Relaxed structures from a DFT study of Cr on Si's site at the 90° Shockley partial in Si (Fd-3m)

They can include metastable forms and reference structures, such as a clean host or a free molecule. Learned potentials proposed many of the starting structures, and made any amorphous part.

The defect in the dipole's cell (CrSi575, charge -1, net moment 3 μB), relaxed in r2SCAN:
576
Lattice="18.8602 -18.9094 0.0129 21.0645 18.9094 -0.0214 0 0 15.3992" pbc="T T T"
Si 19.636 -16.151 0.027
Si 21.825 -15.352 0.024
Si 15.072 -12.992 0.02
Si 21.735 -12.995 0.016
Si 17.293 -12.2 0.02
Si 23.92 -12.169 0.012
Si 10.551 -9.865 0.019
Si 17.264 -9.834 0.015
Si 23.893 -9.829 0.006
Si 19.49 -9.05 0.012
Si 19.523 -6.689 0.011
Si 28.323 -5.973 0.004
Si 8.257 -5.886 0.014
Si 15.071 -5.892 0.006
Si 21.752 -5.9 0.006
Si 28.347 -3.643 0.006
Si 34.756 -3.589 0.017
Si 8.181 -3.513 0.002
Si 15.171 -3.527 0.004
Si 21.863 -3.54 0.006
Si 30.549 -2.89 0.036
Si 3.671 -2.761 0.026
Si 17.445 -2.752 0.004
Si 24.099 -2.752 -0.002
Si 17.748 -0.403 0.012
Si 36.603 -0.405 0.025
Si 1.074 0.395 0.046
Si 19.99 0.398 -0.004
Si 34.345 0.366 0.03
Si 20.273 2.748 0.006
Si 34.006 2.73 0.031
Si 7.34 2.788 0.004
Si 13.748 2.895 0.015
Si 22.528 3.537 0.009
Si 15.957 3.609 0.006
Si 36.22 3.551 0.009
Si 29.386 5.786 0.029
Si 16.017 5.945 0.007
Si 22.627 5.896 0.005
Si 31.618 6.645 0.008
Si 18.228 6.715 0.003
Si 24.875 6.664 0.013
Si 24.897 9.034 0.007
Si 18.244 9.062 0.006
Si 13.842 9.837 0.019
Si 27.133 9.818 0.02
Si 20.453 9.851 0.001
Si 13.807 12.173 0.048
Si 20.413 12.208 0.001
Si 27.102 12.196 0.006
Si 15.993 12.975 0.002
Si 22.624 12.993 0
Si 22.526 15.352 0.001
Si 18.066 16.147 0.005
Si 3.341 -0.401 0.09
Si 7.627 0.425 0.075
Si 29.4 3.374 0.086
Si 30.693 -0.569 0.283
Si 13.35 0.613 0.263
Si 11.136 0.616 1.256
Si 11.719 -3.424 1.808
Si 33.059 -0.493 1.836
Si 10.581 2.867 1.76
Si 18.422 -12.987 1.943
Si 25.024 -12.962 1.923
Si 13.913 -12.232 1.945
Si 20.63 -12.198 1.939
Si 13.904 -9.847 1.934
Si 20.599 -9.841 1.934
Si 27.185 -9.821 1.904
Si 16.14 -9.051 1.942
Si 29.401 -9.094 1.923
Si 9.433 -9.046 1.947
Si 22.807 -9.042 1.933
Si 29.388 -6.775 1.928
Si 16.172 -6.678 1.942
Si 22.84 -6.692 1.929
Si 9.434 -6.64 1.933
Si 18.419 -5.901 1.936
Si 25.056 -5.909 1.919
Si 11.686 -5.824 1.872
Si 25.16 -3.558 1.917
Si 18.525 -3.538 1.938
Si 27.376 -2.778 1.936
Si 33.663 -2.783 1.936
Si 14.058 -2.7 1.908
Si 20.777 -2.75 1.927
Si 27.974 -0.48 1.92
Si 21.067 -0.399 1.911
Si 23.346 0.379 1.86
Si 37.682 0.405 1.932
Si 23.649 2.729 1.916
Si 4.074 2.759 1.938
Si 16.973 2.758 1.934
Si 32.752 3.441 1.939
Si 19.201 3.547 1.931
Si 25.955 3.458 1.918
Si 6.226 3.605 1.907
Si 12.715 3.731 1.92
Si 26.008 5.841 1.922
Si 32.748 5.833 1.93
Si 19.301 5.903 1.927
Si 12.736 6.038 1.928
Si 14.949 6.747 1.931
Si 21.528 6.695 1.927
Si 8.342 6.766 1.861
Si 28.274 9.007 1.939
Si 14.947 9.077 1.939
Si 21.556 9.056 1.927
Si 23.783 9.84 1.927
Si 17.146 9.86 1.927
Si 17.101 12.205 1.927
Si 23.752 12.206 1.927
Si 19.296 12.997 1.924
Si 25.976 13.003 1.93
Si 19.19 15.348 1.92
Si 21.38 16.144 1.921
Si 21.059 18.503 1.934
Si 16.316 -16.141 1.951
Si 18.519 -15.345 1.951
Si 31.561 -5.961 1.995
Si 31.512 -3.62 2.037
Si 4.828 -3.539 1.954
Si 7.052 -2.708 1.96
Si 14.533 -0.372 2.008
Si 4.473 0.411 2.008
Si 16.752 0.403 1.958
Si 30.533 2.469 1.998
Si 28.272 6.6 1.961
Si 6.788 -0.342 2.111
Cr 30.439 0.003 2.483
Si 11.235 -0.342 3.465
Si 26.629 0.308 3.712
Si 34.263 0.364 3.733
Si 9.47 3.682 3.695
Si 26.093 -9.062 3.836
Si 26.101 -6.733 3.846
Si 12.792 -6.63 3.828
Si 21.862 -3.546 3.845
Si 24.091 -2.757 3.835
Si 10.657 -2.649 3.755
Si 24.369 -0.408 3.795
Si 36.566 -0.403 3.82
Si 20.285 2.748 3.85
Si 33.993 2.729 3.839
Si 13.689 2.783 3.825
Si 22.54 3.533 3.837
Si 22.639 5.898 3.843
Si 9.452 6.007 3.762
Si 18.21 6.693 3.849
Si 24.889 6.669 3.838
Si 11.644 6.775 3.849
Si 18.233 9.045 3.846
Si 24.915 9.047 3.844
Si 20.443 9.84 3.85
Si 20.404 12.197 3.847
Si 27.145 12.243 3.848
Si 22.614 12.984 3.848
Si 22.508 15.341 3.844
Si 18.082 16.156 3.84
Si 19.644 -16.145 3.876
Si 21.831 -15.343 3.874
Si 15.071 -13.002 3.866
Si 21.735 -12.991 3.865
Si 17.293 -12.208 3.867
Si 23.928 -12.193 3.858
Si 10.549 -9.874 3.868
Si 17.266 -9.843 3.862
Si 23.894 -9.849 3.854
Si 19.491 -9.057 3.859
Si 12.777 -9.03 3.851
Si 19.526 -6.696 3.855
Si 28.315 -6.017 3.853
Si 15.055 -5.867 3.864
Si 21.75 -5.902 3.851
Si 8.32 -5.807 3.866
Si 28.334 -3.705 3.851
Si 34.773 -3.57 3.857
Si 15.129 -3.49 3.869
Si 8.307 -3.391 3.857
Si 3.646 -2.768 3.868
Si 17.424 -2.74 3.863
Si 3.323 -0.407 3.876
Si 17.731 -0.391 3.917
Si 1.088 0.403 3.855
Si 13.434 0.426 3.9
Si 20.004 0.396 3.864
Si 27.047 2.645 3.863
Si 7.296 2.891 3.858
Si 29.402 3.315 3.915
Si 36.215 3.541 3.851
Si 15.906 3.557 3.853
Si 29.383 5.75 3.898
Si 15.995 5.91 3.853
Si 31.611 6.632 3.858
Si 11.637 9.095 3.853
Si 13.847 9.844 3.864
Si 27.155 9.848 3.852
Si 13.818 12.174 3.883
Si 15.998 12.99 3.851
Si 30.432 -2.735 3.975
Si 7.702 0.601 4.127
Si 29.8 -0.489 4.738
Si 9.906 0.606 5.127
Si 27.615 -0.622 5.604
Si 10.448 2.85 5.628
Si 11.708 -3.433 5.741
Si 23.332 0.395 5.737
Si 37.699 0.401 5.735
Si 8.358 6.75 5.712
Si 16.303 -16.15 5.8
Si 18.51 -15.355 5.802
Si 18.415 -12.996 5.795
Si 25.025 -12.945 5.796
Si 13.941 -12.204 5.79
Si 20.623 -12.208 5.792
Si 20.587 -9.853 5.787
Si 13.916 -9.829 5.775
Si 27.197 -9.826 5.755
Si 9.429 -9.05 5.791
Si 22.794 -9.063 5.778
Si 29.402 -9.059 5.788
Si 16.151 -9.045 5.784
Si 16.182 -6.678 5.778
Si 22.813 -6.718 5.779
Si 29.399 -6.736 5.793
Si 9.431 -6.648 5.789
Si 25.021 -5.95 5.771
Si 31.589 -5.951 5.816
Si 18.427 -5.902 5.779
Si 11.678 -5.831 5.766
Si 4.812 -3.555 5.782
Si 25.08 -3.619 5.773
Si 31.559 -3.615 5.835
Si 18.537 -3.543 5.775
Si 27.284 -2.911 5.768
Si 33.701 -2.776 5.789
Si 7.021 -2.711 5.773
Si 14.018 -2.694 5.817
Si 20.789 -2.749 5.77
Si 21.085 -0.4 5.774
Si 33.412 -0.415 5.754
Si 4.313 0.405 5.827
Si 16.596 0.409 5.841
Si 23.623 2.745 5.768
Si 4.079 2.771 5.787
Si 16.962 2.751 5.779
Si 19.198 3.54 5.771
Si 25.906 3.5 5.752
Si 32.86 3.509 5.799
Si 6.236 3.629 5.802
Si 12.662 3.584 5.752
Si 12.706 5.929 5.757
Si 19.3 5.9 5.772
Si 25.988 5.871 5.77
Si 32.785 5.881 5.781
Si 28.247 6.633 5.785
Si 14.916 6.705 5.775
Si 21.53 6.685 5.768
Si 14.931 9.048 5.782
Si 21.556 9.047 5.77
Si 28.264 9.027 5.779
Si 17.139 9.83 5.768
Si 23.783 9.827 5.77
Si 17.105 12.176 5.76
Si 23.747 12.194 5.768
Si 19.296 12.991 5.771
Si 25.969 12.989 5.77
Si 19.198 15.348 5.764
Si 21.39 16.146 5.77
Si 21.1 18.511 5.761
Si 6.522 -0.376 5.885
Si 14.272 -0.333 5.945
Si 30.644 2.663 5.898
Si 31.245 0.367 6.292
Si 9.81 -0.374 7.313
Si 10.404 -2.682 7.598
Si 24.41 -0.408 7.647
Si 26.702 0.337 7.57
Si 9.465 3.673 7.587
Si 9.443 5.996 7.638
Si 19.644 -16.149 7.726
Si 21.83 -15.349 7.724
Si 15.072 -12.995 7.721
Si 21.74 -12.991 7.716
Si 17.293 -12.201 7.721
Si 23.925 -12.162 7.712
Si 10.548 -9.866 7.72
Si 17.262 -9.836 7.715
Si 23.9 -9.821 7.706
Si 12.784 -9.051 7.701
Si 19.487 -9.052 7.711
Si 26.107 -9.039 7.681
Si 12.813 -6.665 7.677
Si 19.517 -6.691 7.71
Si 26.128 -6.699 7.694
Si 8.255 -5.885 7.712
Si 15.07 -5.894 7.705
Si 21.744 -5.902 7.704
Si 28.341 -5.931 7.715
Si 28.39 -3.586 7.721
Si 34.801 -3.628 7.686
Si 8.179 -3.512 7.701
Si 15.17 -3.527 7.703
Si 21.847 -3.543 7.705
Si 3.672 -2.762 7.723
Si 17.445 -2.753 7.7
Si 24.078 -2.756 7.694
Si 17.751 -0.403 7.707
Si 36.719 -0.407 7.689
Si 1.085 0.397 7.744
Si 19.994 0.398 7.684
Si 34.508 0.367 7.651
Si 20.272 2.749 7.7
Si 27.02 2.692 7.669
Si 34.018 2.706 7.726
Si 7.34 2.788 7.703
Si 13.75 2.894 7.713
Si 29.333 3.432 7.737
Si 22.525 3.537 7.694
Si 36.226 3.55 7.716
Si 15.96 3.607 7.701
Si 29.359 5.826 7.718
Si 16.019 5.944 7.699
Si 22.625 5.897 7.699
Si 31.608 6.641 7.703
Si 11.648 6.739 7.677
Si 18.23 6.715 7.698
Si 24.873 6.665 7.698
Si 24.895 9.035 7.7
Si 11.644 9.061 7.681
Si 18.245 9.063 7.697
Si 13.845 9.838 7.706
Si 20.456 9.848 7.696
Si 27.131 9.818 7.706
Si 13.817 12.175 7.726
Si 20.416 12.204 7.695
Si 27.1 12.196 7.7
Si 16.015 12.947 7.686
Si 22.626 12.99 7.696
Si 22.527 15.35 7.695
Si 18.098 16.137 7.694
Si 30.601 -2.832 7.826
Si 3.347 -0.401 7.788
Si 7.623 0.425 7.777
Si 13.354 0.612 7.961
Si 31.17 -0.614 8.433
Si 11.139 0.615 8.953
Si 33.354 -0.608 9.433
Si 11.72 -3.422 9.507
Si 10.582 2.866 9.458
Si 18.424 -12.988 9.643
Si 25.024 -12.964 9.622
Si 13.896 -12.255 9.643
Si 20.631 -12.198 9.639
Si 13.892 -9.862 9.633
Si 20.597 -9.842 9.633
Si 27.186 -9.826 9.601
Si 16.131 -9.062 9.641
Si 29.404 -9.104 9.617
Si 9.43 -9.04 9.645
Si 22.805 -9.044 9.632
Si 29.398 -6.786 9.62
Si 16.165 -6.685 9.641
Si 22.831 -6.694 9.628
Si 9.433 -6.636 9.632
Si 18.411 -5.906 9.636
Si 25.046 -5.913 9.618
Si 11.686 -5.821 9.571
Si 25.132 -3.561 9.618
Si 18.516 -3.541 9.639
Si 33.75 -2.904 9.637
Si 20.765 -2.751 9.627
Si 27.348 -2.794 9.642
Si 14.059 -2.698 9.608
Si 21.038 -0.398 9.618
Si 27.576 -0.435 9.578
Si 23.301 0.392 9.575
Si 37.714 0.405 9.635
Si 23.622 2.74 9.618
Si 4.074 2.757 9.639
Si 16.976 2.76 9.633
Si 32.732 3.381 9.638
Si 19.205 3.548 9.631
Si 25.916 3.489 9.617
Si 6.226 3.603 9.607
Si 12.717 3.728 9.617
Si 32.719 5.799 9.626
Si 19.302 5.906 9.627
Si 25.99 5.866 9.623
Si 12.739 6.035 9.624
Si 14.953 6.741 9.624
Si 21.53 6.693 9.627
Si 8.342 6.762 9.559
Si 28.265 9.031 9.636
Si 14.954 9.068 9.626
Si 21.555 9.055 9.627
Si 17.153 9.85 9.625
Si 23.783 9.837 9.627
Si 17.113 12.192 9.625
Si 23.75 12.204 9.627
Si 19.306 12.988 9.623
Si 25.975 13 9.629
Si 19.205 15.339 9.619
Si 21.391 16.141 9.622
Si 21.08 18.501 9.638
Si 16.327 -16.144 9.652
Si 18.527 -15.345 9.652
Si 31.592 -6.023 9.698
Si 31.576 -3.703 9.741
Si 4.825 -3.541 9.654
Si 7.049 -2.709 9.66
Si 14.539 -0.37 9.708
Si 4.466 0.409 9.715
Si 16.76 0.404 9.659
Si 30.375 2.651 9.722
Si 28.249 6.635 9.653
Si 6.783 -0.343 9.813
Si 29.761 0.35 9.978
Si 11.237 -0.341 11.163
Si 34.284 0.341 11.425
Si 9.47 3.678 11.394
Si 26.086 -9.078 11.533
Si 12.776 -9.029 11.549
Si 26.086 -6.751 11.541
Si 12.792 -6.629 11.526
Si 28.301 -6.055 11.538
Si 28.318 -3.749 11.542
Si 21.846 -3.549 11.547
Si 24.071 -2.76 11.539
Si 10.657 -2.648 11.455
Si 24.297 -0.405 11.527
Si 36.578 -0.413 11.511
Si 26.517 0.362 11.492
Si 33.991 2.707 11.538
Si 13.691 2.784 11.525
Si 36.212 3.534 11.543
Si 9.451 6.002 11.46
Si 11.645 6.765 11.545
Si 11.64 9.083 11.548
Si 18.103 16.146 11.545
Si 19.643 -16.149 11.578
Si 21.83 -15.347 11.575
Si 15.066 -13.009 11.563
Si 21.732 -12.996 11.564
Si 17.289 -12.213 11.565
Si 23.924 -12.2 11.557
Si 10.547 -9.869 11.565
Si 23.887 -9.857 11.552
Si 17.263 -9.847 11.56
Si 19.487 -9.06 11.558
Si 19.52 -6.7 11.555
Si 15.054 -5.867 11.565
Si 21.743 -5.905 11.551
Si 8.319 -5.805 11.567
Si 34.814 -3.615 11.586
Si 15.129 -3.49 11.57
Si 8.306 -3.39 11.557
Si 3.645 -2.771 11.572
Si 17.423 -2.739 11.567
Si 3.315 -0.411 11.587
Si 17.731 -0.389 11.625
Si 1.075 0.398 11.576
Si 13.436 0.427 11.599
Si 20.005 0.398 11.583
Si 26.988 2.694 11.577
Si 20.282 2.75 11.557
Si 7.296 2.888 11.558
Si 22.537 3.536 11.553
Si 15.908 3.558 11.554
Si 29.354 5.832 11.607
Si 15.995 5.912 11.553
Si 22.635 5.901 11.551
Si 31.609 6.637 11.557
Si 18.211 6.694 11.552
Si 24.885 6.673 11.553
Si 18.233 9.047 11.553
Si 24.912 9.051 11.551
Si 13.859 9.804 11.562
Si 20.444 9.839 11.553
Si 27.152 9.852 11.56
Si 13.844 12.121 11.583
Si 20.403 12.196 11.554
Si 27.143 12.246 11.551
Si 16.017 12.953 11.562
Si 22.613 12.982 11.552
Si 22.506 15.34 11.552
Si 30.456 -2.895 11.661
Si 29.318 3.441 11.66
Si 7.701 0.598 11.827
Si 29.862 -0.65 12.119
Si 9.907 0.605 12.826
Si 27.704 -0.628 13.236
Si 10.448 2.849 13.328
Si 11.708 -3.433 13.44
Si 27.29 -2.914 13.448
Si 33.409 -0.433 13.443
Si 8.355 6.74 13.41
Si 16.294 -16.153 13.498
Si 18.503 -15.36 13.499
Si 18.411 -13 13.494
Si 25.021 -12.95 13.495
Si 13.942 -12.202 13.487
Si 20.62 -12.211 13.49
Si 20.585 -9.855 13.485
Si 13.917 -9.827 13.473
Si 27.191 -9.838 13.453
Si 22.793 -9.064 13.477
Si 29.398 -9.08 13.482
Si 9.43 -9.048 13.493
Si 16.152 -9.044 13.483
Si 29.391 -6.762 13.483
Si 16.183 -6.677 13.479
Si 22.813 -6.718 13.476
Si 9.432 -6.647 13.488
Si 31.598 -6.029 13.507
Si 18.428 -5.902 13.48
Si 25.022 -5.949 13.466
Si 11.679 -5.83 13.465
Si 31.568 -3.716 13.522
Si 4.812 -3.556 13.486
Si 25.081 -3.613 13.466
Si 18.537 -3.543 13.478
Si 33.683 -2.797 13.479
Si 7.022 -2.712 13.475
Si 14.018 -2.693 13.518
Si 20.788 -2.749 13.479
Si 21.091 -0.4 13.498
Si 4.313 0.403 13.531
Si 16.593 0.411 13.546
Si 23.343 0.393 13.496
Si 37.638 0.39 13.468
Si 23.624 2.744 13.487
Si 30.629 2.706 13.55
Si 4.077 2.768 13.488
Si 16.96 2.754 13.483
Si 19.197 3.541 13.478
Si 25.906 3.501 13.504
Si 32.86 3.517 13.488
Si 6.235 3.624 13.502
Si 12.662 3.583 13.452
Si 12.705 5.929 13.459
Si 19.299 5.901 13.477
Si 25.988 5.873 13.489
Si 32.786 5.888 13.478
Si 28.244 6.646 13.523
Si 14.917 6.699 13.481
Si 21.529 6.686 13.476
Si 14.933 9.04 13.495
Si 21.554 9.048 13.476
Si 28.262 9.036 13.493
Si 17.138 9.829 13.481
Si 23.782 9.828 13.477
Si 17.103 12.175 13.488
Si 23.746 12.194 13.473
Si 19.293 12.994 13.479
Si 25.968 12.988 13.475
Si 19.194 15.352 13.483
Si 21.386 16.146 13.481
Si 21.061 18.507 13.48
Si 6.522 -0.377 13.588
Si 14.269 -0.332 13.646
Si 31.213 0.395 13.645
Si 9.812 -0.374 15.012
Si 10.405 -2.682 15.298
Si 26.894 0.271 15.334
Si 9.465 3.674 15.287
Si 9.442 5.996 15.339
Si 26.099 -9.053 15.379
Si 12.787 -9.049 15.4
Si 12.815 -6.664 15.376
Si 26.112 -6.719 15.39
Si 24.524 -0.417 15.36
Si 27.082 2.647 15.38
Si 11.646 6.74 15.379
Si 11.64 9.063 15.386
